Formula	Space group	Case	Method	Remark	Result
*CCHCHCHCHC → *CCHCHCCHC + *H on C54-TiSi2(111) (Si-terminated)	-	-	RPBE//rev-vdW-DF2	not checked against measurements; the surface itself rearranges	surface reaction energy ΔE, each adsorbate in its own cell 0.29 eV
SiHMe3 adsorbed on amorphous Si3N4 with 4.3 NH2 and 4.3 NH per nm²	-	coverage 0.86 per nm², reacted: split into SiC3H9 (on N) and H (on Si), 1 Si-H bond opened	HSE06-D3//r²SCAN+rVV10	not checked against measurements; one small patch, and a learned potential made the glass; the surface is metastable, as it has a lower form; other products may be lower	energy change on reactive adsorption of the gas-phase molecule (negative if exothermic) -0.77 eV
single Mo atom adsorbed on a suspended 2H-WSe2 monolayer	-	-	DFT-HSE06	the same atoms are lower as another defect; such sites, shapes and spins missed their lab check	total spin magnetisation (q = +1) 5 Bohr magnetons; shortest Mo–Se bond length, charge state +1 2.70 Å; Δz of Mo above the outermost atomic plane (q = +1) 1.87 Å; Bader charge of Mo for the defect in charge state +1 0.75 e; total spin magnetisation (q = 0) 6 Bohr magnetons; shortest Mo–Se bond length, charge state 0 2.96 Å
low-density amorphous InGaZnO4 (5.53 g/cm³)	-	In atom (with a share of the trapped electrons; neighbours O at 2.07, 2.17, 2.25 and 2.40 Å; nearest metal In at 2.92 Å; 3.01 Å from the defect) at interstitial H (charge -1; as a hydroxyl; nearest metals In at 2.5 Å, In at 2.7 Å, Zn at 2.7 Å, In at 2.7 Å and In at 2.9 Å)	DFT-r2SCAN	such values missed their lab check, which had only other elements; a learned potential made the glass; metals trap two of the electrons, and in HSE06 such forms are almost never as stable as charge +1; includes a lasting rearrangement of the glass	¹¹⁵In NMR quadrupolar coupling parameter C_Q -183 MHz; quadrupolar asymmetry 0.79
am-Ga2O3	-	O atom (bonded to 3 Ga at 1.87 to 1.95 Å) (the highest in coupling of 3 such), defect-free, quenched sample 1	r²SCAN with semicore states	such values missed their lab check; a learned potential made the glass	¹⁷O C_Q 6.60 MHz
Al,Sc-codoped polar orthorhombic (Pca2_1) ZrO2 with Al on 3.12% and Sc on 3.12% of the cation sites and compensating vacancies on 1.56% of the O sites	-	stress-free, one quasi-random Zr30AlScO63 cell, single domain, axis 1 the long one and 3 along the polarization as counted from fluorite	r²SCAN+rVV10	not checked against measurements	piezoelectric strain coefficient d33 -3.0 pm/V; piezoelectric strain coefficient d31 -4.2 pm/V; piezoelectric strain coefficient d32 -2.6 pm/V; piezoelectric strain coefficient d15 -6.4 pm/V; piezoelectric strain coefficient d24 12.3 pm/V; d33,f (clamped film, along c) -4.90 pm/V
TiCl4 adsorbed on hydroxylated monoclinic ZrO2(001) with 7.5 × 10¹⁴ bridging OH per cm²	-	coverage 0.93 per nm², reacted: split into TiCl3 (on O and Zr) and Cl (on Zr), 1 Ti-Cl bond opened	HSE06-D3//r²SCAN+rVV10	not checked against measurements; other products may be lower	energy change on reactive adsorption of the gas-phase molecule (negative if exothermic) -2.44 eV
stack of α-In2Se3-type Ga2Se3 (fourfold side down), α-In2Se3-type Ga2Se3 (fourfold side down) and α-In2Se3-type Ga2Se3 (fourfold side up) (bottom to top) in AbBcA BaAcB AcBbA stacking	-	sites lettered from the bottom, anions in capitals	DFT (LDA)	not checked against measurements; rough, as the gap is nearly or fully closed	mean electrostatic potential at the atomic positions in layer 2 referenced to that in layer 1 (bottom layer counted first) -927.2 mV; mean electrostatic potential at the atomic positions in layer 3 referenced to that in layer 2 (bottom layer counted first) 35.9 mV
clean TiN(100) surface	-	reaction MoO2Cl2 → MoO2Cl* + Cl* at a full inhibitor layer of butylphosphonic acid (bound by BuPO3H2 → PC4H10O3* + ½ H2; 5.6 per nm²), 1.78 nm² cell	r²SCAN+rVV10	not checked against measurements; from a constrained structure, not a true saddle; its electronic state is in doubt	transition-state energy relative to the separated reactants 5.66 eV; energy barrier with respect to the adsorbed state 6.18 eV; ΔETS, inhibited minus uninhibited surface, each at its best site 9.61 eV
α-Al2O3	#167	Si_Al–V_Al complex, charge 0, spin 1, about C1 symmetry, nucleus: O with 3 Al at 1.87 to 1.94 Å, with the most spin, mean of 2 alike	DFT-HSE06	-	integrated p spin density inside the atomic PAW sphere 0.645 electrons
a-SiO2 with 4.1 Si-CH3 groups/nm²	-	etch step (*O)3Si(CH3) + HF(g) + NH3(g) → (*O)2SiF(CH3) + *OH + NH3(g) (HF breaking the Si-O back bond, with NH3 as the proton's relay), at the Si that starts bonded to O at 1.62, O at 1.64, O at 1.67 and C at 1.85 Å, whose 1.62 Å bond breaks, 1.45 nm² cell	transition-state theory on rev-vdW-DF2//r²SCAN+rVV10	r2SCAN+rVV10 missed its lab check on barriers; may include the release of crowding strain; one patch of a glass that a learned potential made; one site of one small amorphous model; the products lie above the transition state	log10 of the rate constant in s⁻¹ for reaction from the adsorbed state at 25 °C 0.9; log10 of the rate constant in s⁻¹ for reaction from the adsorbed state at 250 °C 5.4; log10 of the rate constant in s⁻¹ for reaction from the adsorbed state at 600 °C 7.9
SrF2 surface with (111) orientation	-	reaction Sr* + 2 F* + Sn(acac)2(g) → Sr vacancy + SrF(acac)(g) + SnF(acac)(g) at a top Sr atom (originally bonded to 7 F), 1.29 nm² cell	HSE06-D3(BJ)//r²SCAN+rVV10	r2SCAN+rVV10 missed its lab check on which materials etch	overall energy of reaction per atom etched 5.88 eV
the gas-phase dissociative ionization e⁻ + YF2 → YF + F⁺ + 2 e⁻	-	-	B2GP-PLYP-D3(BJ)//ωB97X-D3(BJ)	not checked against measurements	thermochemical reaction threshold ΔE(0 K) 23.63 eV
non-crystalline In–Ga–Zn oxide with [In]:[Ga]:[Zn] = 4:1:1	-	In atom (bonded to 4 O; 3.55 Å from the defect) at interstitial H (charge -1; as H on metal; nearest metals In at 1.8 Å, In at 2.0 Å, In at 2.4 Å, In at 3.2 Å and In at 3.6 Å)	DFT-r2SCAN	such values missed their lab check, which had only other elements; a learned potential made the glass; the structure isn't a minimum in HSE06; usually not the lowest form at this charge; includes a lasting rearrangement of the glass	¹¹⁵In NMR quadrupolar coupling parameter C_Q -263 MHz; quadrupolar asymmetry 0.74
(111) surface of rhodium carrying 4.0 F per nm² on the terrace	-	etch step *RhF + *F → RhF2(g) (the Rh is an adatom, and takes F from the terrace), 0.99 nm² cell	r²SCAN+rVV10	not checked against measurements; its electronic state is in doubt; r2SCAN+rVV10's magnetism here may be an artefact; the saddle may be that of another motion	activation barrier 0.23 eV
cubic Y2O3	-	H interstitial migration, path: the lowest for long-range travel, charge +1	DFT-PBEsol	not checked against measurements	lowest eigenvalue of the saddle-point elastic dipole tensor relative to the orientation-averaged ground state (positive for lattice expansion) -3.6 eV; second-largest eigenvalue of the migration dipole tensor P_sad − ⟨Pgs⟩, ground state averaged over its orientations, positive sign for dilation -0.3 eV; ΔP_max, largest principal elastic dipole of the transition state after subtracting the orientation-averaged ground-state dipole (positive for dilatation of the crystal) 6.4 eV
wurtzite GaN	P63mc	interstitial Ru	DD-RSH-CAM	a lower state may be missing; a charge may not be stable; this method missed its lab check	lowest stable net charge -1 e
amorphous In-Ga oxide (In:Ga = 1:1)	-	Ga atom (bonded to 4 O; 2.71 Å from the defect) at an O vacancy (charge +2; the missing O was bonded to 2 In and 1 Ga; nearest metals Ga at 2.5 Å, In at 2.5 Å, In at 2.6 Å, Ga at 2.7 Å and In at 3.4 Å)	DFT-r2SCAN	not checked against measurements; a learned potential made the glass; without the cell's charged background, about 0.2 eV higher per unit of positive charge; with the core hole its sign may differ	initial-state contribution to the Ga 1s binding energy shift from the average over Ga atoms in the defect-free film 0.22 eV; Ga 1s binding energy shift in the initial-state approximation, relative to the same atom without the defect -0.07 eV
the gas-phase reaction TeF2 + NH3 → TeF(NH2) + HF	-	-	ωB97M-V//PBE0-D3(BJ)	not checked against measurements	ΔH(298 K) of reaction -7.7 kJ mol⁻¹; reaction free energy at 298 K and 1 bar -6 kJ mol⁻¹; reaction free energy at 500 K and 1 bar -5 kJ mol⁻¹; reaction free energy at 700 K and 1 bar -5 kJ mol⁻¹
ethylbenzene adlayer on Mo(110)	-	1.12 nm² cell, PhEt: ethylbenzene	r²SCAN+rVV10//rev-vdW-DF2	not checked against measurements	mean energy of adsorption per adsorbed species at 0.9 nm⁻² (more negative = stronger binding, zero = unbound) -2.95 eV; mean energy of adsorption per adsorbed species at 1.8 nm⁻² (more negative = stronger binding, zero = unbound) -2.85 eV; mean energy of adsorption per adsorbed species at 2.7 nm⁻² (more negative = stronger binding, zero = unbound) -2.40 eV
Σ5 (110)/(7-10)[001] asymmetric tilt grain boundary in diamond-cubic Si	-	-	DFT-r2SCAN	not checked against measurements	work of separation (W_sep) 2.82 J/m^2
silylation channel of the gas-phase SiH2I2 + SiH4 reaction leading to SiH3SiH2I + HI	-	-	transition-state theory with Eckart tunneling on ωB97M-V//ωB97X-D3(BJ)	not checked against measurements	log10 of the ratio of reaction rate to collision rate at 100 °C in the high-pressure limit -32.7; log10 of the ratio of reaction rate to collision rate at 200 °C in the high-pressure limit -26.5; log10 of the ratio of reaction rate to collision rate at 300 °C in the high-pressure limit -22.4; log10 of the ratio of reaction rate to collision rate at 400 °C in the high-pressure limit -19.5
HfZrO4	Pc	Ge on Hf's site, polar orthorhombic phase, Hf and Zr in alternate (001) planes, charge +1, spin 1/2, about C1 symmetry, nucleus: Hf with 7 O at 2.01 to 2.60 Å, 2.6 Å from the atom with the most spin	DFT-HSE06	-	N↑ − N↓ in the atom's Voronoi cell -0.004 electrons; d-orbital spin population in the atom's PAW sphere -0.004 electrons
AlN:Mg,Ta (33.3 and 16.7 cat%, respectively), layered hexagonal structure with the layers fixed flat	-	stress-free, one quasi-random Al24Mg16Ta8N48 cell	DFT (LDA)	not checked against measurements	unit-cell edge length a 3.428 Å; lattice parameter c 4.199 Å